1. CH₄ adsorbed on Al-terminated Al₃Ta(110) precovered with 17.9 Ta per nm², surface cell area 1.4 nm²: rev-vdW-DF2 shortest C–Ta bond length between adsorbate and surface 2.77 Å, longest intra-adsorbate C-H bond length 1.11 Å